We ran HSE03 on Cl substituting for O (next to 1 Al, 1 Ga and 2 Sc) in Sc2GaAlO6 [Cm] (1 in 24) and found that its calculated maximum gap around the Fermi energy is 3.276 eV, its calculated ε(lowest unoccupied) − ε(highest occupied) is 0.742 eV, its total spin magnetic moment of the cell is 1 μ_B and its largest atomic spin magnetic moment is 0.209 μ_B.
Experiment gives undoped BeSe (F-43m) a band gap of 4.2 eV. We ran LDA on neutral interstitial hydrogen in B3 BeSe (simulation box of 54 atoms) (remark: doubtful: the moment doesn't fit the electron count, so bands are partly filled on this k-mesh) and found that its calculated maximum gap around the Fermi energy is 1.440 eV and its calculated ε(lowest unoccupied) − ε(highest occupied) is 0.000 eV.